{"compound": "FePt₄Pd₃", "space_group": "I4/mmm, #139", "method": "MACE-MPA-0 (machine-learned potential)", "average volume per atom [Å³/atom]": 15.1}
{"compound": "NbVFe", "space_group": "Pmmn, #59", "system": "(2,2) superlattice", "method": "PBEsol", "E_form [eV/atom]": -0.08}
{"compound": "Ba₃SSe₂", "space_group": "P-3m1, #164", "method": "SOGGA11-X", "theoretical VBM–CBM gap [eV]": 4.56}
{"compound": "Ti₄SnSb", "space_group": "P-6m2, #187", "system": "(1,1) superlattice", "method": "SevenNet-0 (machine-learned potential)", "G_VRH [GPa]": 21.46, "E_Hill [GPa]": 60.54, "maximum phonon frequency at Γ (simulation cell) [cm^-1]": 212.6, "νH": 0.411, "polycrystalline longitudinal sound velocity [km s⁻¹]": 4.682, "transverse wave speed cT in a polycrystalline solid [km s⁻¹]": 1.821}
{"compound": "Mg₂TiVIr₂Zn₂", "space_group": "P-4m2, #115", "system": "(1,1) superlattice", "method": "HSE06", "near-Fermi-level density of states (DOS, window half-width ≈ 0.4 eV) [states/eV per atom]": 0.446}
{"compound": "Cr8InGa", "space_group": "P4/m", "system": "1 + 1 superlattice", "method": "PBEsol", "remark": "not the ground state; doubtful: two programs disagree under PBEsol", "imaginary refractive index (589 nm)": 4.203}
{"compound": "VRh₃", "space_group": "Pm-3m, #221", "method": "r2SCAN+rVV10", "near-Fermi-level density of states (DOS, window half-width ≈ 0.4 eV) [states/eV per atom]": 0.677}
{"compound": "MgIrRuCoC", "space_group": "Pmmm, #47", "system": "(1,1) superlattice", "method": "MACE-MPA-0 (machine-learned potential)", "bulk modulus B [GPa]": 210}